Computed values

monoclinic gallium sesquioxide, V_Ga, Ga site with O coordination number 4 and average bond distance 1.84 Å, supercell moment 2 μB for charge -1, 1 μB for charge -2, metastable atomic arrangement for charge -2 | DD-r²SCAN (remark: one charge is never the lowest (negative U); such values missed their lab check) | vertical optical emission energy, conduction band to defect, charge -1 before capture: 1.10 eV | vertical defect-to-conduction-band transition energy, initial charge -2: 3.84 eV
an isolated pair of neutral Sc and Ru atoms, lowest electronic state found, head-on collision, by centre-of-mass energy | scalar-relativistic ωB97M-V (remark: not checked against measurements) | distance of closest approach r_0 at E = 1000 eV: 0.582 Å | distance of closest approach r_0 at E = 3000 eV: 0.3999 Å
diamond-cubic germanium, Cu_i, most favourable atomic arrangement for each defect charge | HSE | defect relaxation volume in charge state +1 at E_F = E_VBM: 9.4 Å^3 | charge-state +1 relaxation volume, Fermi level pinned to the conduction band edge: 17.5 Å^3 | strain derivative of the defect formation energy, dE_f/dε, for biaxial tension in the (001) plane, q = +1, E_F at the VBM: -55 meV/% | strain coefficient of the formation energy for uniaxial stress along [110], tension positive, charge state q = +1, E_F = VBM: -27 meV/%
hydroxylated α-cristobalite SiO2(101) (single silanols, 4.9 OH/nm²), band of the symmetric Ga-C stretch of CH3 bonded to Ga (mixed with the motion of the slab's own bonds; 2 modes per cell) at the reacting site after the step O-H* + GaMe3 → O-GaMe2* + CH4, 1.6 nm² surface cell | r²SCAN+rVV10 (remark: such values missed their lab check in r2SCAN+rVV10; the product may have lower forms; less sure, as it couples to atoms that were held) | harmonic frequency ω of the band's lowest-frequency mode: 539 cm-1 | ω_harm (highest mode of the band): 563 cm-1 | harmonic wavenumber for polarization perpendicular to the surface: 558 cm-1 | harmonic vibrational frequency (E ∥ surface): 549 cm-1
gaseous ReF4 | ωB97M-V//PBE0-D3(BJ) | energy of the broken-symmetry doublet relative to the quartet: 22.4 kJ mol⁻¹
substitution step from [Si(OH)4] + H4SiO4 to [Si(H3SiO4)(OH)3] + H2O in water, ligand, in any protonation state: silicate | PBE0-D3(BJ)/SMD//B3LYP-D4 with 12 explicit outer waters (remark: not checked against measurements, and ωB97M-V/SMD's mean absolute error on binding constants is 1.8 log units; a structure keeps a stray imaginary mode) | log K value for the reaction at 25 °C: 0.8
Ti(NH)I4* dissociation to Ti(NH)I3* + I* on the TiN(100) surface exposing both N and Ti | r²SCAN+rVV10//rev-vdW-DF2 (remark: the same calculation in rev-vdW-DF2 missed its lab check; the barrier may be too low, as DFT didn't follow the whole path) | E_a from the adsorbed reactant: 0.26 eV
a-GaZnO (Ga:Zn = 1:2), Zn atom (neighbours O at 1.91, 1.98 and 2.11 Å; nearest metal Ga at 3.05 Å; 2.01 Å from the defect) at an O vacancy (charge +1; the missing O was bonded to 1 Ga and 2 Zn; nearest metals Ga at 1.7 Å, Zn at 2.0 Å, Zn at 2.3 Å, Ga at 3.2 Å and Ga at 3.5 Å) | LAK on r²SCAN geometries (remark: not checked against measurements; a learned potential made the glass; the isotropic part lacks core polarization; this form is never the stable one in HSE06) | isotropic HFCC of ⁶⁷Zn: 112 MHz | principal ⁶⁷Zn HFCC (smallest in magnitude): 105 MHz | ⁶⁷Zn hyperfine principal value (intermediate in magnitude): 107 MHz | principal value of A(⁶⁷Zn) with the largest magnitude: 124 MHz
bond scission of adsorbed Ta(C2H4)Cl4 that gives TaCl4* and C2H4* on the Al-terminated (110) surface of Al3Ta | harmonic transition-state theory on optB88-vdW//rev-vdW-DF2 (remark: the same calculation in rev-vdW-DF2 missed its lab check on barriers; the program warned about an electronic state) | log10 of the site-normalized backward rate constant in s⁻¹ at unit coverages, 300 °C: 2.5
initially unpassivated ruthenium (0001) surface with bromine adsorbed to an areal density of 11.9 atoms/nm², 0.76 nm² supercell | r²SCAN+rVV10 (remark: a rebuilt layer, which a real surface needn't reach; this method missed its lab check on level shifts) | work function: 6.09 eV | ΔΦ relative to the unmodified surface: 1.01 eV
otherwise clean pseudomorphic Si0.5Ge0.5(001)-2×1 on Si (−2.0% in-plane strain), reaction SiH3* → SiH2* + H* (decomposition of an adsorbed fragment; the group's H moves to a surface Si atom that is three or more bonds from its site, and its Si atom bonds to a surface Ge atom that is two bonds from its site) at the two atoms of one dimer (Si-SiH3 and Si-H), 2.36 nm² supercell | r²SCAN+rVV10 (remark: not checked against measurements; one random arrangement of the alloy; the reference surface relaxed to a lower form) | reaction energy into the product at the optimal site identified: -0.63 eV
amorphous InGaZnO4, O atom (bonded to 1 In, 2 Ga and 1 Zn; 3.44 Å from the defect) at an O vacancy holding one H (charge +1; as H on metal; the missing O was bonded to 3 In and 1 Ga; nearest metals In at 1.9 Å, In at 2.1 Å, Ga at 2.4 Å, In at 2.4 Å and Ga at 3.3 Å) | LAK on r²SCAN geometries (remark: such values missed their lab check; a learned potential made the glass; includes a lasting rearrangement of the glass) | C_Q(¹⁷O): 2.67 MHz
XeF2 on the (001) face of fluorinated monoclinic HfO2 with 7.6 bridging F/nm², adsorbed without dissociation, 0.95/nm² | r²SCAN+rVV10 (remark: not checked against measurements; one of several forms of this termination; the surface is metastable, as it has a lower form; at best metastable, as a reacted form is lower in r2SCAN+rVV10) | adsorption energy (negative if bound): -1.07 eV
free-standing (-111) slab of monoclinic (P21/c) HfO2 with 6 cation layers, bare slab, 2 Sc_Hf + 1 V_O per 44 Å² cell, Sc in the topmost cation layer | LDA on r²SCAN+rVV10 geometries (remark: not checked against measurements) | solution energy (taking up bixbyite Sc2O3 and giving off monoclinic HfO2): 0.049 eV per Sc | change in E_vac(dopant side) − E_vac(far side) due to doping: -0.79 eV
a-GaZnO (Ga:Zn = 2:1), O atom (bonded to 2 Ga and 1 Zn; 3.60 Å from the defect) at an O vacancy holding one H (charge -1; as H on metal; the missing O was bonded to 2 Ga and 1 Zn; nearest metals Ga at 1.4 Å, Zn at 1.5 Å, Ga at 2.1 Å, Zn at 3.1 Å and Ga at 3.3 Å) | LAK on r²SCAN geometries (remark: such values missed their lab check; a learned potential made the glass; metals trap two of the electrons, and in HSE06 such forms are almost never as stable as charge +1; the sign means little, as η is near 1) | C_Q(¹⁷O): -5.14 MHz
the aqueous reaction HCl + V(O)(OH)2(OV(O)(OH)2) → V(O)Cl(OH)2 + V(O)(OH)3, undissociated molecules at 1 mol/L in pure water, no explicit solvent | DLPNO-CCSD(T)/CBS//B3LYP-D4 plus ωB97M-V/SMD solvation (remark: checked against only a few measurements; a large T1 diagnostic) | ΔG_rxn at 25 °C: -12.7 kJ mol⁻¹
NH2NH* dissociation to NHNH* + H* on the HfN(100) surface exposing both Hf and N | r²SCAN+rVV10//rev-vdW-DF2 (remark: the same calculation in rev-vdW-DF2 missed its lab check; the program warned about an electronic state) | E_a from the adsorbed reactant: 1.08 eV
near-interface Ge dangling bond backed by three Ge, GeO2 on Ge(001), 0.9 Å into the Ge from interface 1, total charge 0, reaction: Ge• + HF → Ge-F + H | RPBE (remark: one path at one site in one model; a route with other bond changes is lower; may include a change elsewhere in the stack; not checked against measurements) | forward energy barrier: 2.01 eV
Σ19 (331) twin boundary in B20 CoSi | r²SCAN (remark: r2SCAN probably overstates its magnetism; the boundary was relaxed in a higher electronic state) | largest interstitial void radius, measured to the nearest nucleus: 1.98 Å
Ca6Cu2Sn7 in C2/m, structure optimized with r2SCAN, axes chosen so that a > c > b | PBEsol + Boltzmann transport with a constant relaxation time (remark: the same calculation in r2SCAN missed its lab check on Hall coefficients for a constant mean free path; so anisotropic that a polycrystal's value can lie far from the mean) | direction-averaged ordinary low-field Hall coefficient R_H at 295 K (negative for electrons): 3.97 ×10⁻¹⁰ m³/C
Si-terminated CoSi2(111) surface with one Si atom at 1.5 Å depth replaced by Ti | rev-vdW-DF2 | signed vertical distance of Ti above the clean slab's top atoms: -1.29 Å | Ti displacement from the ideal lattice site: 0.17 Å | Ti–Co nearest-neighbour distance: 2.33 Å | Ti–Si nearest-neighbour distance: 2.61 Å | AIM atomic charge q_Ti: 1.22 e | maximum host-atom displacement: 0.11 Å
amorphous In-Ga-Zn oxide (In:Ga:Zn = 5:1:6), O atom (bonded to 2 In and 2 Zn; 3.57 Å from the defect) at an O vacancy (charge 0; the missing O was bonded to 2 In and 1 Ga; nearest metals Ga at 1.5 Å, In at 1.8 Å, Zn at 3.2 Å, In at 3.3 Å and Zn at 3.4 Å) | LAK on r²SCAN geometries (remark: such values missed their lab check; a learned potential made the glass; includes a lasting rearrangement of the glass) | C_Q(¹⁷O): 4.57 MHz
Ir(CH2CHCH2)2(CH2CCH2)/IrSi(011), Si-terminated, axes b < a < c | optB88-vdW//rev-vdW-DF2 (remark: the same calculation in rev-vdW-DF2 missed its lab check) | formation energy (reference species: Ir(s), CH4(g), H2(g)): 7.72 eV
a-In-Ga-O (In:Ga = 2:1) containing an H_i defect, realization no. 2 of the 180-atom cell | HSE (remark: a learned potential made the glass; the activation energy is too high, to judge by measurements) | minimax barrier for long-range diffusion starting at the lowest-energy site, charge state +1: 1.22 eV
zinc-blende gallium monophosphide, Co_Ga | DD-RSH-CAM | d_NN(Co–P) at q = 0: 2.36 Å | displacement of Co from the lattice site in charge state 0: 0.02 Å | d_NN(Co–P) at q = -1: 2.36 Å | displacement of Co from the lattice site in charge state -1: 0.03 Å
hydroxylated α-Al2O3(0001) slab carrying 15.3 bridging OH groups per square nanometer of surface, C atom (in C6H15O3Si; bonded to 2 H, O and C; one of 3 alike) of the adsorbed product of the step O-H* + Si(OEt)4 → O-Si(OEt)3* + EtOH, adsorbed at an areal density of 0.73/nm² | PBEsol ΔSCF on r²SCAN+rVV10 geometries (remark: not checked against measurements; the product may have lower forms) | core-level C 1s binding-energy shift (relative to C bonded to 2 H, O and C in gaseous Si(OEt)4): -0.72 eV
ligand exchange [Ti(OH)4(H2O)2] + C6H6O2 → [Ti(C6H4O2)(OH)2(H2O)2] + 2 H2O in water, ligand, in any protonation state: catecholate | r²SCAN-D4/SMD//B3LYP-D4 with 12 explicit outer waters (remark: not checked against measurements, and ωB97M-V/SMD's mean absolute error on binding constants is 1.8 log units) | log K value for the reaction at 25 °C: 7.6
hexagonal germanium(IV) oxide, Cu_i | DD-RSH-CAM (remark: a lower state may be missing; less sure for a partly filled d or f shell; the carriers may be the host's own; a charge may not be stable; the host's gap may be too wide; this method missed its lab check) | (2+/3+) defect level above the top of the valence band: 0.68 eV | (2+/3+) defect level below the bottom of the conduction band: 7.99 eV
h-BN on monolayer WSe2, N atom (bonded to 3 B at 1.44 Å; 5.1 Å into the h-BN from the interface) in a stack | r²SCAN ΔSCF on HSE06+D3(BJ) geometries (remark: atoms' shifts narrowly missed their lab check; one small model of the interface) | core-level N 1s binding-energy shift (relative to the mean line inside the h-BN): 0.00 eV
H-terminated Si(001)-(2×1) under +1.5% in-plane strain, reaction H* + H* → H2(g) (recombinative desorption) with one atom from each of two neighbouring top atoms that aren't dimerised (SiH-H and SiH-H), 2.44 nm² supercell | r²SCAN+rVV10 (remark: this method missed its lab check on barriers; a lower path may exist) | forward reaction barrier, E_a,fwd: 2.70 eV | barrier for the back reaction of the adsorbed products: 2.48 eV
4H-SiC (P63mc) at a substitutional Ga doping level of 3.8×10²⁰/cm³ (0.781% of Si lattice sites), neutral impurity under periodic boundary conditions, hexagonal-layer site surrounded by 4 C, site-symmetry group 3m, cell held at the undoped r2SCAN lattice, without spin-orbit coupling | TASK on r²SCAN geometries (remark: the same calculation in HSE06 missed its lab check; another form is close in energy, and other methods may prefer it) | calculated ΔE_g (undoped host, same hole density, jellium background): 0.010 eV | optical effective mass of the undoped host with the same number of holes in a jellium background: 1.14 m0 | unscreened plasmon energy of the undoped host at matched hole density in a homogeneous neutralizing background: 0.677 eV
SiF3CH3 adsorbate on a Mo/Si-terminated (110) slab of tetragonal MoSi2 | detailed balance with unit sticking on optB88-vdW//rev-vdW-DF2 (remark: the same calculation in rev-vdW-DF2 missed its lab check on binding energies) | desorption rate constant at 200 °C, log10(k/s⁻¹): 11.1 | desorption rate constant at 300 °C, log10(k/s⁻¹): 11.8 | desorption rate constant at 400 °C, log10(k/s⁻¹): 12.3